Computed values

At the PBE+D3(BJ) level, the neutral point defect Si(C) (site 3 of 3) in SnSi₄C₅ [I4̄m2, No. 119] (50-atom supercell, referenced to the pure elements) (remark: doubtful: it includes the strain energy of another functional's geometry) shows a defect formation energy of 2.87 eV.
According to PET-MAD-S 1.6 (machine-learned potential), GaInAlPSb₂ [C222₁, No. 20] has a formation energy from the elements of -0.29 eV per atom.
At the r2SCAN level, the (010) surface of HfTiSi2 [P21/m] (5.5 Å film) shows a mean nearest-neighbor separation of 2.485 Å, a separation of the film's two opposite outermost atomic planes of 3.944 Å and a smallest interatomic separation of 2.377 Å.
At the RPBE level, the neutral point defect V(Se) in a sheet of Mo₃Se₂S₄ (36-atom supercell) (remark: doubtful) shows an EA of 4.40 eV.
According to SCAN, the (010) facet of In₂SbBi [P2₁/m, No. 11] (9.7-Å-thick slab) has an electron work function of 4.21 eV.
At the revPBE level, the (010) surface of GeSi4C [Imm2] (5.5 Å film) (remark: doubtful: it includes the strain energy of another functional's geometry) shows a surface energy per unit area of 1.30 J m-2.
According to MEAM (force field), the (100) facet of NiCoFe [I4mm, No. 107] (6.2-Å-thick slab) has a surface energy per unit area of 2.16 J m-2.
At the PET-OMAD-S (machine-learned potential) level, the (112̄0) facet of AlIn₂As₂Sb [P3m1, No. 156] (4.3-Å-thick slab) shows a surface energy per unit area of 0.44 J m-2.